Simulation summary

With HSE06//r2SCAN+rVV10, we obtain for one Cr adatom on Cl/Si(100)-(2×1) with Cl–Si–Si–Cl dimers (remark: the same calculation in r2SCAN+rVV10 missed its lab check on barriers; the adatom is metastable, as it's lower once it enters or rearranges the surface; may depend on the cell and k-mesh) a lowest hopping diffusion barrier of 0.246 eV.
Calculations on an O atom (bonded to 1 In, 1 Ga and 2 Zn; 3.59 Å from the defect) at an O vacancy holding two H (charge 0; as two H on metals; the missing O was bonded to 3 In and 1 Ga; nearest metals In at 2.1 Å, Ga at 2.2 Å, In at 2.4 Å, In at 2.4 Å and Ga at 3.7 Å) in amorphous In-Ga-Zn-O (In:Ga:Zn = 3:2:1) with r²SCAN (remark: not checked against measurements; a learned potential made the glass; with the core hole its sign may differ) yield an O 1s BE shift (initial state only) vs. mean O BE of the defect-free film of -0.12 eV and an O 1s binding energy shift without final-state effects, relative to the same atom in the absence of the defect of 0.02 eV.
Calculations on a Ga atom (bonded to 4 O; 3.44 Å from the defect) at an O vacancy holding one H (charge +1; as H on metal; the missing O was bonded to 2 In and 1 Zn; nearest metals In at 2.1 Å, Zn at 2.5 Å, Zn at 2.6 Å, In at 2.7 Å and Zn at 3.2 Å) in amorphous In-Ga-Zn-O (In:Ga:Zn = 2:1:2) with LAK on r2SCAN geometries (remark: such values missed their lab check; a learned potential made the glass) yield a nuclear quadrupole coupling constant C_Q of ⁷¹Ga of 14.5 MHz.
With PBEsol + non-self-consistent spin-orbit coupling on rescaled r2SCAN geometries, we obtain for an isolated 0.61 nm thick (110) slab of Mo3Al (Pm-3n) (atomic layers: 7, termination: Mo on Al (both surfaces), as-cut outer layer spacing: 0.87 Å) (remark: functionals differ widely on its moments) a g(E_F), electronic density of states per atom at the Fermi level of 1.31 states/(eV atom).
With r2SCAN+rVV10, we obtain for ZrCp(NMe2)3 adsorbed on bare bixbyite Y2O3(111) (coverage 0.52 per nm², intact) a closest bonding distance of adsorbate N to surface Y of 2.48 angstrom, a closest bonding distance of adsorbate Zr to surface O of 2.05 angstrom, a largest change in Zr–N bond distance upon adsorption of 0.283 angstrom, a largest change in C–N bond distance upon adsorption of -0.022 angstrom and a largest change in C–H bond distance upon adsorption of 0.020 angstrom.
With PBEsol ΔSCF on r2SCAN+rVV10 geometries, we obtain for a surface Al atom (bonded to 3 N, and to Cl of the adsorbate; 1.7 Å below the adsorbate-free surface's top heavy atom; one of 2 alike) beside intact adsorbed ZrCl4 on AlN(0001), with three F for every four top Al atoms (coverage 1.00 per nm²) (remark: its lab check passed, but had no case like this; the slab has an unscreened polarization field; the slab's own field lowers the top's lines by roughly 0.55 eV against the substrate's; a bond of the surface opens) an E_B(Al 2p3/2) − E_B(substrate Al 2p3/2) of 0.26 eV.
With r²SCAN, we obtain for a threefold-coordinated Si atom with one dangling bond and three C neighbours, near the interface between Al2O3 and 4H-SiC(0001) (0.8 Å into the 4H-SiC from interface 1, the Si face, (0001), of 4H-SiC against Al2O3, total charge 0, reaction: Si• + NH3 → Si-NH2 + H) (remark: one path at one site in one model; an end point may not be fully relaxed; more than one step, with one saddle converged; the path dips below its start; only H's modes are counted; not checked against measurements) a zero-point energy correction to the forward activation energy, with hydrogen of -0.228 eV, a forward-barrier shift from zero-point motion with deuterium of -0.161 eV, a zero-point energy correction to the reverse barrier for hydrogen of 0.055 eV, a zero-point shift of the backward barrier, ²H of 0.039 eV, a zero-point energy contribution to ΔE of reaction, with hydrogen of -0.283 eV and a difference in zero-point energy between products and reactants, with deuterium of -0.200 eV.
Calculations on a near-interface H_i at the GaN(0001)/Al2SiO5 interface (N-face (000-1) GaN/amorphous Al2SiO5 interface 2, 2.8 Å on the a-Al2SiO5 side, bonded to 1 O in charge state +1, to 1 Al in charge state -1) with r²SCAN (remark: one site in one model; a metastable level in HSE06; not converged with the cell's size; the same calculation in HSE06 missed its lab check) yield a (0/-1) charge transition level above the VBM of GaN of 1.06 eV.
With HSE06 on r2SCAN geometries, we obtain for an O atom (bonded to 4 Zn at 1.96 to 2.02 Å) in amorphous In-Ga-Zn-O (In:Ga:Zn = 2:1:3) (quenched, defect-free, sample ID 4) (remark: such values missed their lab check; a learned potential made the glass) a C_Q (e²qQ/h) of ¹⁷O of -2.65 MHz.
Calculations on a substrate-free ZrO2 film with a thickness of 6 cation layers, cut parallel to the (100) plane of the polar Pca21 crystal (polar axis [001], HF-covered surfaces (2 HF/26 Å² each)) with HSE06 on r2SCAN+rVV10 geometries (remark: not checked against measurements; the bare film is only metastable; sensitive to the arrangement of H) yield an ionization energy shift with respect to the bare film (referenced to the bulk band edge, average of both faces) of -0.12 eV.
With DD-r2SCAN, we obtain for a Zr–vacancy defect pair (Zr_Ga–V_O) in monoclinic gallium oxide (Ga site: 6-fold O coordination, mean distance 2.00 Å, O site: 3-fold Ga coordination, mean distance 1.87 Å, net moment 0 μB (q = +1) and 1 μB (q = 0)) (remark: the pair isn't bound at some charges) a generalised configuration coordinate offset ΔQ between the +1 and 0 charge states of 4.21 amu^½ Å and a largest atomic displacement between the +1 and 0 charge states of 0.34 angstrom.
Calculations on a Ga atom (bonded to 4 O; 2.58 Å from the defect) at interstitial H (charge +1; as a hydroxyl; nearest metals Zn at 2.4 Å, Zn at 2.5 Å, In at 2.6 Å, Ga at 2.6 Å and Ga at 2.8 Å) in amorphous In-Ga-Zn-O (In:Ga:Zn = 4:1:1) with HSE06 on r2SCAN geometries (remark: such values missed their lab check; a learned potential made the glass; the sign means little, as η is near 1) yield a nuclear quadrupole coupling constant C_Q of ⁷¹Ga of 18.8 MHz.
Calculations on F at the Ru(0001)/TiN(111) coincidence interface with N-terminated TiN (one impurity atom per 1.01 nm², near-coincidence match of 16:13 surface cells, in-plane rotation 13.9°, misfit accommodated by straining TiN 0.3% and 0.3%) with GGA-PBEsol (remark: the same calculation in r2SCAN missed its lab check; an idealized interface, with no sites tried inside the TiN) yield a Rice-Wang change in work of separation per solute atom, solute on the Ru fracture surface (negative if embrittling) of -2.95 eV.
With RPBE//rev-vdW-DF2, we obtain for the reaction WCl6* → WCl5* + Cl* on Si-terminated tetragonal WSi2(112) precovered with 4.8 CH3 per nm² (1.24 nm² cell) (remark: the barrier may be too high, as the path starts above the reactants' lowest state; the layer rearranges into a higher form than its reference, and a lower one may exist; it binds differently on the clean surface) a transition-state energy relative to that on the clean surface, both referenced to the gas phase of 2.17 eV.
With r2SCAN molecular dynamics, we obtain for one impact of a neutral 25 eV Xe atom on clean W(110) (impact along the surface normal, target point offset 0.1 Å from the highest W, initial lateral distances 0.10 Å to top W and 1.48 Å to subsurface W (2.1 Å deep), substrate temperature 0 K, depths referenced to the highest host atom, positive inward) (remark: one trajectory, not a mean) a potential energy change at 1.3 fs of -0.05 eV, a potential energy change at 11.6 fs of -0.07 eV, a potential energy change at 22.3 fs of -0.06 eV, a potential energy change at 33 fs of 0.35 eV, a potential energy change at 44.1 fs of 5.28 eV and a potential energy change at 54.9 fs of 16.15 eV.
With r2SCAN molecular dynamics, we obtain for one impact of a neutral 5 eV Cl atom on clean Mo(110) (incidence: normal, impact parameters: 0.87 Å (first-layer Mo) and 0.84 Å (Mo, 2.1 Å deep), slab temperature: 0 K, depth origin: topmost host atom, positive downward) (remark: one trajectory, not a mean) a distance from the impinging particle to its closest neighbor after 1.3 fs of simulation time of 3.53 angstrom, a distance from the impinging particle to its closest neighbor after 11.1 fs of simulation time of 2.91 angstrom, a distance from the impinging particle to its closest neighbor after 20.4 fs of simulation time of 2.30 angstrom, a distance from the impinging particle to its closest neighbor after 32.3 fs of simulation time of 1.75 angstrom, a distance from the impinging particle to its closest neighbor after 46.8 fs of simulation time of 2.18 angstrom and a distance from the impinging particle to its closest neighbor after 59.9 fs of simulation time of 2.26 angstrom.